DFT results

* the second intermediate in the aqueous cleavage of the Si-N bond of Si(OH)3-NHSiH3 (a cluster model of silicon nitride) by water (helped by acetic acid), 3 further explicit waters, etchant at 1 mol/L, associative path; at this point: adduct: ωB97M-V/SMD//B3LYP-D4 Si-N Wiberg bond order (bond to the leaving group) 0.37, intrinsic atomic orbital charge on the central Si 1.85 e, intrinsic atomic orbital charge on the leaving N -0.94 e
* bare (0001) face of ruthenium, bis(ethylcyclopentadienyl)ruthenium adsorbed on a full inhibitor layer of benzenethiol (bound by PhSH → C6H5* + S* + ½ H2; 1.9 per nm²), less one molecule per cell,, in-plane cell area 1.57 nm²: rev-vdW-DF2//r2SCAN+rVV10 (remark: not checked against measurements; the inhibitors move aside, over an unknown barrier) molecular adsorption energy (negative if bound) -1.32 eV
* wurtzite AlN, antimony-for-aluminum substitution (Sb_Al), in the q = +2 charge state: GGA-PBEsol on-site force constant of Sb (softest direction) 29.7 eV/Å², on-site force constant of Sb (intermediate direction) 34.2 eV/Å², on-site force constant of Sb (stiffest direction) 34.2 eV/Å²
* 2×1-reconstructed Si(100) slab with both atoms of every dimer singly Cl-terminated, Hf atom (bonded to 4 F, and to 2 Cl of the surface) of intact adsorbed HfF4, at a coverage of 0.85/nm²: HSE06 ΔSCF on r2SCAN+rVV10 geometries (remark: its lab check passed, but had no case like this; its calibration, in a metal, may not carry over; at best metastable, as a reacted form is lower; less sure, as electrons probably drifted into a level that the hole pulls down; less sure for a transition metal in a compound) core-level Hf 4f7/2 binding energy (from the vacuum level of the adsorbate-free surface, calibrated to one measured line) 23.02 eV